Simulation summary

Task: estimate the HSE06 ΔSCF on HSE06+D3(BJ) geometries result for an S atom (bonded to 1 S at 2.02 Å and 3 Mo at 2.39 to 2.40 Å; bonded to the added S; 1.4 Å into the monolayer MoS2 from the interface) at S on O's site (charge +2; 0.6 Å into the amorphous Al2O3 from the interface) in a stack of amorphous Al2O3 on monolayer MoS2 (remark: atoms' shifts narrowly missed their lab check; one small model of the interface; includes a wider rearrangement of the stack; atoms move off their sites).
Answer: S 2p binding energy shift with respect to the same atom without the defect 2.41 eV

Task: estimate the r²SCAN ΔSCF result for an interstitial nitrogen atom adjacent to a sulfur-for-carbon substitution in 4H-silicon carbide (4H polytype, charge -1, on the C site with 4 Si at 1.88 to 1.90 Å, atom: S with 4 Si at 2.08 to 2.28 Å and 1 N at 2.36 Å, part of the defect) (remark: such values missed their lab check, which had only other elements).
Answer: ΔEB(S 2p) relative to S_C (q = +2) -2.21 eV, initial-state S 2p binding-energy shift with respect to the S_C defect with charge +2 -2.20 eV and core-hole screening contribution to the S 2p binding-energy shift with respect to substitutional S_C with charge +2 -0.01 eV